According to r2SCAN+rVV10, the etch step (*Ge)(*GeH)2Ge• + NF3(g) → (*Ge)(*GeH)2GeF + NF2(g) (the dangling bond taking F from NF3) on (110)-oriented germanium in which every top surface atom carries one H atom (simulation cell of 1.36 nm²) has a ΔE_ZPE, adsorbed reactant to TS of -0.04 eV, a ΔZPE (separated reactants → TS) of -0.03 eV, a ΔZPE for reactant adsorption of 0.01 eV and a zero-point correction ΔE_ZPE to the energy of reaction from isolated reactants to isolated products of -0.05 eV.
According to r2SCAN+rVV10, the reaction O-H* + O-Ti(OEt)3* → (O)2Ti(OEt)2* + EtOH (later ligand exchange; following O-H* + Ti(OEt)4 → O-Ti(OEt)3* + EtOH; the grafted Ti is bonded to one O of the surface) on amorphous SiO2 with 4.1 OH per nm² (1.45 nm² cell) (remark: one patch of a glass that a learned potential made) has a zero-point energy correction to the activation energy of -0.09 eV.